Calculated properties

interstitial hydrogen near the interface between SiO₂ and Si(001), interface 1, 0.5 Å deep in Si, 2 bonded Si neighbours when charged +1, 1 when charged -1 | HSE06 hybrid DFT (remark: one site in one model; its depth differs with its charge; this method missed its lab check) | disproportionation energy U_eff for 2 D^q → D^(q+1) + D^(q−1), q = 0 0.05 eV
monoclinic Ga₂O₃, C_O–Fe_Ga, charge +1, spin 2, on the Ga site with 6 O at a mean 2.00 Å and the O site with 3 Ga at a mean 1.87 Å, about Cs symmetry, nucleus: Ga with 4 O at 1.83 to 1.86 Å, 3.35 Å from the atom with the most spin, mean of 2 alike | PBEsol on HSE06 geometries (remark: may be spin-contaminated; the isotropic part lacks core polarization) | A_iso(⁶⁹Ga) 13.7 MHz | Ga-69 dipolar hyperfine constant A_dip (A∥ = A_iso + 2A_dip) 1.14 MHz
Pt(111)/w-Al₀.₆₇Sc₀.₃₃N(0001)/Pt(111) capacitor in short circuit, 8 cation planes thick, ordered alloy with zigzag chains of the rarer cation, fcc Pt strained to fit the film, abrupt single-domain model, with Sc in place of all the outermost cations at its top interface, polarized away from the top interface, planes counted from the interface that the polarization points away from | r²SCAN+rVV10 (remark: not checked against measurements) | LDOS at E_F (cation plane 7) 0.0093 per eV per cation | LDOS at E_F (cation plane 8) 0.017 per eV per cation
bare InP(110), Cl atom (in Cl3Si; bonded to Si; Cl-Si 2.06 Å; one of 2 alike) of the adsorbed product of the step Si2Cl6 → SiCl3* + SiCl3* (SiCl3 = trichlorosilyl), coverage 0.68 per nm² | PBEsol ΔSCF on r²SCAN+rVV10 geometries (remark: not checked against measurements; the product may have lower forms) | Cl 2p3/2 binding energy minus that of Cl bonded to Si in gaseous Si₂Cl₆ -2.10 eV
2-atom Au cluster on TiN(111) capped by 1 ML F occupying the N sites of the following layer, energetically best mounded or standing shape | r²SCAN+rVV10 (remark: an idealized termination) | minimum Au-Au interatomic distance in the cluster 2.46 angstrom | distance to the nearest surface F atom 2.33 angstrom | net Bader charge of the cluster -0.01 e | μ_spin(cluster), Hirshfeld 0.0 μ_B | energy to detach the cluster from the support with its shape held frozen (positive if bound) 0.51 eV
the reaction IrF6* + H* → IrF5* + HF* on Si-terminated IrSi(011) (axes b < a < c) precovered with 10.2 H per nm², 1.57 nm² cell | optB88-vdW//rev-vdW-DF2 (remark: the same calculation in rev-vdW-DF2 missed its lab check on clean surfaces' barriers; the barrier may be too low, as DFT didn't follow the whole path; DFT didn't follow the whole path; further bonds break past the saddle) | ΔE‡ from the separately adsorbed reactants 1.50 eV
bare rutile SnO₂(110), ordered monolayer of the thiol C11H24S (R-SH → RS* + H*, R = undecyl, H* on a surface anion), surface density 4.66 molecules per nm², 2 in each cell | rev-vdW-DF2 (remark: not checked against measurements; sensitive to the slab's thickness) | ΔE_rxn per molecule (vs uncoated surface + gas, negative if favourable) -2.06 eV | monolayer formation energy per unit area from the uncoated surface and the gas (negative if favourable) -9.6 eV/nm²
unfunctionalized GaN(101̄0), ordered monolayer of the thiol C4H10S (R-SH → RS* + H*, R = butyl, H* on a surface anion), surface density 3.04 molecules per nm², 1 in each cell | rev-vdW-DF2 (remark: this kind of calculation missed its lab check; such changes were mostly too negative) | coating-induced work function change Δφ from the vacuum level shift under flat-band conditions -0.29 eV
aqueous conversion of [Pb(C2H3N3)2(H2O)3]²⁺ (roughly square pyramidal, singlet, ligand bound by 2 ring N, protonated at ring N ×2) to [Pb(C2H3N3)2(H2O)]²⁺ (trigonal pyramidal, singlet, ligand bound by 2 ring N, protonated at ring N ×2), balanced by liquid water; ligand, in any protonation state: 1,2,4-triazole | PBE0-D3(BJ)/SMD//B3LYP-D4 with no outer waters (remark: not checked against measurements) | standard Gibbs energy change at 25 °C -5.8 kJ mol⁻¹
(001) facet of monoclinic HfO₂ hydroxylated to 7.6 bridging OH sites per nm², band of the bend of OH bonded to two Hf (mixed with the antisymmetric Hf-O stretch of OH bonded to two Hf; the 5th highest in wavenumber of 5 such; one mode per cell) at the reacting site before the step O-H* + HfCl4 → O-HfCl3* + HCl, 1.1 nm² surface cell | r²SCAN+rVV10 (remark: such values missed their lab check in r2SCAN+rVV10; less sure, as it couples to atoms that were held) | harmonic vibrational frequency 437 cm⁻¹
(0001) face of beta-Si₃N₄ carrying 6.0 NH₂ sites and 6.0 NH sites per nm², band of the antisymmetric C-H stretch of CH2 bonded to two C (mixed with the antisymmetric C-H stretch of CH3 bonded to C; one mode per cell) at the reacting site after the step N-H* + Si(nPr)(OMe)3 → N-Si(nPr)(OMe)2* + MeOH, 1.5 nm² surface cell | rev-vdW-DF2 (remark: not checked against measurements; the product may have lower forms) | IR intensity per cell with the field normal to the surface 0.7 km/mol
B1 MgO, N_O–Na_Mg, charge +3, spin 1/2, about C1 symmetry, nucleus: O with 1 N at 1.36 Å, 3 Mg at 2.12 to 2.34 Å and 1 Na at 2.21 Å, 1.36 Å from the atom with the most spin | HSE06 hybrid DFT | Fermi contact hyperfine coupling a_iso of ¹⁷O -18.5 MHz | A_dip(¹⁷O) (A∥ = A_iso + 2A_dip) -31.0 MHz | nuclear quadrupole coupling constant of ¹⁷O -13.2 MHz | asymmetry parameter η 0.42 | local spin population from Voronoi analysis 0.166 electrons | s-orbital spin population in the atom's PAW sphere 0.003 electrons
clean monoclinic ZrO₂(1̄11) slab, C atom (in C3H7O; bonded to H, O and 2 C) of reacted Ti(OiPr)4 (split into C9H21O3Ti (on O and Zr) and C3H7O (on Zr)), surface coverage 0.56 nm⁻² | r²SCAN on r²SCAN+rVV10 geometries (remark: other products may be lower) | ground-state q_Bader(C) 0.62 e | q_Bader(C) with the core hole (hole charge included) -0.49 e | gain in QTAIM electron population of the adsorbate due to the core hole (exaggerates the charge transfer) 0.18
gas-phase dissociation Ni(OH)(dmap) → Ni(OH) + dmap, dmap: 1-dimethylamino-2-propoxo | B2GP-PLYP-D3(BJ)//ωB97X-D3(BJ) (remark: not checked against measurements; spin-contaminated; an electronic state is unsure) | dissociation energy at 0 K 5.05 eV
cubic Y₂O₃ [Ia3̄], Tiᵢ, in the lowest-energy configuration along its migration path | DFT (PBEsol) (remark: depends on the cell's size; not checked against measurements) | lowest principal value of the force dipole tensor at defect charge q = +4, Fermi level at the top of the valence band (positive when it dilates the crystal) 19.4 eV | intermediate principal value of the force dipole tensor (elastic dipole, positive for dilation of the crystal) in the +4 charge state, E_F at the valence band top 19.5 eV | elastic dipole tensor, max. principal value (q = +4, E_F at VBM, > 0 for expansion) 20.8 eV
Zn at the coincidence interface of Rh(111) with N-terminated TiN(111), substituting on the most open Rh site, one solute atom per 1.00 nm², matched at 16:13 surface cells, rotated by 13.9°, TiN strained by -0.4% and -0.4% | r2SCAN meta-GGA (remark: not checked against measurements; an idealized interface, with no sites tried inside the TiN) | ΔE_seg (bulk Rh substitutional reference, negative = exothermic segregation) -0.13 eV
amorphous oxide with a metal composition of In:Ga:Zn = 3:1:2, O atom (bonded to 2 In, 1 Ga and 1 Zn; 2.71 Å from the defect) at interstitial H (charge +1; as a hydroxyl; nearest metals Zn at 2.4 Å, In at 2.5 Å, Zn at 2.7 Å, In at 2.8 Å and Ga at 2.8 Å) | r2SCAN meta-GGA (remark: not checked against measurements; a learned potential made the glass; without the cell's charged background, about 0.2 eV higher per unit of positive charge; with the core hole its sign may differ) | O 1s binding energy shift in the initial-state approximation, relative to the O mean in the pristine film -0.07 eV | initial-state O 1s core-level binding energy shift relative to the same atom in the defect-free structure 0.10 eV
amorphous Ga-Zn-O with Ga:Zn = 1:5, Zn atom (bonded to 4 O; 2.98 Å from the defect) at an O vacancy (charge +2; the missing O was bonded to 2 Ga and 1 Zn; nearest metals Ga at 2.1 Å, Zn at 2.6 Å, Zn at 3.0 Å, Ga at 3.3 Å and Zn at 3.4 Å) | HSE06 on r²SCAN geometries (remark: such values missed their lab check; a learned potential made the glass; the sign means little, as η is near 1) | ⁶⁷Zn quadrupole coupling C_Q (eQV_zz/h) 8.3 MHz
gaseous Nb2(OiPr)8(OMe)2 in the saturated vapor over solid Nb2(OiPr)8(OMe)2, molecular crystal, SG P1̄, 1 f.u./primitive cell, hypothetical structure modeled on the Ta analog | r²SCAN+rVV10//rev-vdW-DF2 (remark: the same calculation in rev-vdW-DF2 missed its lab check on differences between like compounds; melting and decomposition are ignored; a very soft mode may overstate the entropy and pressure) | mole fraction in the saturated vapor at a total pressure of 1 Torr 0.021
Pca2₁ ZrO₂ with La on 6.25% and Ta on 6.25% of the cation sites, on a (001) polar-phase template at 0% epitaxial strain, in its own energetically favored orientation, one Zr₂₈La₂Ta₂O₆₄ quasirandom configuration | r2SCAN meta-GGA (remark: not checked against measurements) | energy relative to the polar o-phase (Pca2_1) film 0.0 meV per formula unit
substitutional C on an O site with added H near the amorphous HfO₂/amorphous InGaZnO₄ interface, 6.7 Å deep in a-InGaZnO₄, measured from interface 1 | HISS (remark: one site in one model; includes a wider rearrangement of the stack; an unsure charge correction; the passivant doesn't stay bonded at the defect; a nearby site is lower; a lower state of another sort isn't counted; not checked against measurements) | H binding energy with E_F at the valence band edge of a-InGaZnO₄ (free-atom reference, positive = bound) 5.00 eV | binding energy of H relative to a free H atom (positive if bound), Fermi level at midgap of amorphous InGaZnO₄ 3.23 eV
wet-etch step in which H₃PO₄ in water breaks the Zr-O bond of the ZrO₂ cluster model ZrF₃-OZr(OH)₃, explicit solvation by 3 further H2O, 1 mol dm⁻³ etchant, mechanism in which the metal first coordinates the new ligand | r²SCAN-D4/SMD//B3LYP-D4 (remark: this method missed its lab check; includes the metal's uptake of water; the metal may hold too few waters; forms with a further bridge, which can be much lower, were left out) | activation free energy from the separated reactants to the first transition state (Zr–O bond formation) at 25 °C -89.8 kJ mol⁻¹ | ΔG‡(TS2, H transfer) measured from the separated reactants at 25 °C -114.6 kJ mol⁻¹
amorphous Ga-Zn-O with Ga:Zn = 5:1, Ga atom (bonded to 5 O; 3.38 Å from the defect) at an O vacancy (charge +2; the missing O was bonded to 2 Ga and 1 Zn; nearest metals Ga at 1.6 Å, Ga at 2.4 Å, Zn at 2.8 Å, Ga at 3.4 Å and Ga at 3.6 Å) | HSE06 on r²SCAN geometries (remark: such values missed their lab check; a learned potential made the glass) | ⁷¹Ga quadrupole coupling constant (C_Q) 5.7 MHz
PtAl₂ [Fm3̄m], fluorite-type, strain applied normal to the (111) planes, in-plane lattice constrained | RPBE | σ_true at 18% tensile strain 18.9 GPa | σ_true at 19.8% tensile strain 19.1 GPa | σ_true at 21% tensile strain 19.0 GPa | σ_true at 22.5% tensile strain 18.5 GPa | σ_true at 24% tensile strain 17.9 GPa